Simulation summary

Ca3ZnAl3Sn2 [P31m] was studied in r2SCAN+D3(BJ)-ATM, where its density of states within about 0.4 eV of the Fermi level equals 0.318 states/eV per atom.
Within DFT (PBEsol), In_Te^{0} (site 2 of 4) in GaIn4SeTe4 [Imm2, no. 44] (30 atoms per supercell) is found to have a density of states within about 0.4 eV of the Fermi level of 0.368 states/eV per atom.
A sheet of Hf2TiTe6 was studied in r2SCAN+SOC (remark: doubtful), where its density of states within about 0.4 eV of the Fermi level equals 0.302 states/eV per atom.
Co7Cr [Fm-3m, no. 225] was studied in r2SCAN+rVV10, where its density of states within about 0.4 eV of the Fermi level equals 0.901 states/eV per atom, its spin polarisation near the Fermi level equals -7.66 % and its largest spin moment on one atom equals 2.236 μB.
Mn_Al (site 1 of 3) in h-Al2Ti (substituted fraction x = 1/24) was studied in r2SCAN+rVV10, where its density of states within about 0.4 eV of the Fermi level equals 0.485 states/eV per atom, its spin polarisation near the Fermi level equals -4.55 % and its largest spin moment on one atom equals 3.436 μB.
Al6Sc2Zr [P6/mmm, no. 191] was studied in HSE06 hybrid DFT, where its density of states within about 0.4 eV of the Fermi level equals 0.297 states/eV per atom.
Within DFT (PBEsol), Ga12PtTb4 [Im-3m, no. 229] is found to have a density of states within about 0.4 eV of the Fermi level of 1.567 states/eV per atom, a spin polarisation near the Fermi level of -84.58 % and a largest spin moment on one atom of 5.894 μB.
Within WC, La_Ba in tetragonal As2BaFe2 (substituted fraction x = 1/5) is found to have a density of states within about 0.4 eV of the Fermi level of 0.841 states/eV per atom.
Within rVV10, IrPt2RhSc2Zn2 [P-4m2, no. 115] is found to have a density of states within about 0.4 eV of the Fermi level of 0.398 states/eV per atom.
Bi substituting for S (site 3 of 4) in HfZr2TaS8 [C2/m] (1 in 16) was studied in SG4, where its density of states within about 0.4 eV of the Fermi level equals 0.389 states/eV per atom.
Within HSE06 hybrid DFT, v_Si^{0} in ThCr2Si2-type Co2Si2Sr [I4/mmm, no. 139] (25 atoms per supercell) is found to have a density of states within about 0.4 eV of the Fermi level of 0.318 states/eV per atom.
Within HSE06 hybrid DFT, AuCu2Mg [F222, no. 22] is found to have a density of states within about 0.4 eV of the Fermi level of 0.245 states/eV per atom.